Formula & Theory & Remark & Result \\
\hline
melt-quenched amorphous barium hafnium tantalum oxide (Hf/(Ba+Hf+Ta) = 0.27, Ta/(Ba+Hf+Ta) = 0.23) & r2SCAN+rVV10 & a learned potential made the glass & mean Born charge (Ba) 2.76 e; mean Born charge (Hf) 4.50 e; mean Born charge (O) -2.27 e; mean Born charge (Ta) 4.65 e \\
melt-quenched amorphous Si$_{0.441}$B$_{0.103}$N$_{0.456}$:H (32 at.% H, 2.419 g/cm3) & r2SCAN+rVV10 & a learned potential made the glass & mean Born charge (B) 1.58 e; mean Born charge (H) -0.44 e; mean Born charge (N) -2.48 e; mean Born charge (Si) 2.66 e \\
melt-quenched amorphous aluminum silicon zirconium oxide (Si/(Al+Si+Zr) = 0.25, Zr/(Al+Si+Zr) = 0.24) & r2SCAN+rVV10 & a learned potential made the glass & mean Born charge (Al) 2.87 e; mean Born charge (O) -1.95 e; mean Born charge (Si) 3.32 e; mean Born charge (Zr) 4.59 e \\
melt-quenched amorphous germanium bismuth oxide (Ge$_{0.79}$Bi$_{0.21}$O$_{1.895}$) & r2SCAN+rVV10 & a learned potential made the glass & mean Born charge (Bi) 3.66 e; mean Born charge (Ge) 3.44 e; mean Born charge (O) -1.84 e \\
melt-quenched amorphous SiTe$_2$S & r2SCAN+rVV10 & a learned potential made the glass & mean Born charge (S) -1.55 e; mean Born charge (Si) 2.29 e; mean Born charge (Te) -0.37 e \\
melt-quenched amorphous SiZrAlON (26.8 at.% Si, 8.9 at.% Zr, 4.9 at.% Al, 20.2 at.% O and 39.2 at.% N) & r2SCAN+rVV10 & a learned potential made the glass & mean Born charge (Al) 2.80 e; mean Born charge (N) -2.53 e; mean Born charge (O) -2.19 e; mean Born charge (Si) 3.30 e; mean Born charge (Zr) 4.53 e \\
amorphous Zr55Y45 oxide & r2SCAN+rVV10 & a learned potential made the glass & mean Born charge (O) -2.51 e; mean Born charge (Y) 3.87 e; mean Born charge (Zr) 4.96 e \\
amorphous Zr61Hf39 oxide & r2SCAN+rVV10 & a learned potential made the glass & mean Born charge (Hf) 5.06 e; mean Born charge (O) -2.55 e; mean Born charge (Zr) 5.15 e \\
melt-quenched amorphous silicon yttrium aluminum oxide (Y/(Si+Y+Al) = 0.27, Al/(Si+Y+Al) = 0.16) & r2SCAN+rVV10 & a learned potential made the glass & mean Born charge (Al) 2.78 e; mean Born charge (O) -1.81 e; mean Born charge (Si) 3.21 e; mean Born charge (Y) 3.59 e \\
amorphous Hf67Zr33 oxynitride with 14% N & r2SCAN+rVV10 & a learned potential made the glass & mean Born charge (Hf) 4.99 e; mean Born charge (N) -3.17 e; mean Born charge (O) -2.61 e; mean Born charge (Zr) 5.08 e \\
melt-quenched amorphous Zr-Si-O (cation ratio Zr:Si = 79:21) & r2SCAN+rVV10 & a learned potential made the glass & mean Born charge (O) -2.40 e; mean Born charge (Si) 3.57 e; mean Born charge (Zr) 5.11 e \\
melt-quenched amorphous hafnium yttrium aluminum oxide (Y/(Hf+Y+Al) = 0.28, Al/(Hf+Y+Al) = 0.27) & r2SCAN+rVV10 & a learned potential made the glass & mean Born charge (Al) 2.90 e; mean Born charge (Hf) 4.77 e; mean Born charge (O) -2.31 e; mean Born charge (Y) 3.81 e \\